Simulation summary

Within HSE06-D3(BJ)//r2SCAN+rVV10, bis(ethylcyclopentadienyl)ruthenium adsorbed on a full inhibitor layer of butyl(dimethylamino)dimethylsilane (bound by SiMe2(nBu)(NMe2) + H* → SiC6H15* + C2H7N; 2.1 per nm²) on a-SiO₂ (4.1 OH/nm²) (lateral cell area: 1.45 nm²) (remark: not checked against measurements; one patch of a glass that a learned potential made; the slab has a lower form) is found to have a molecular E_ads, negative for exothermic adsorption of -0.78 eV.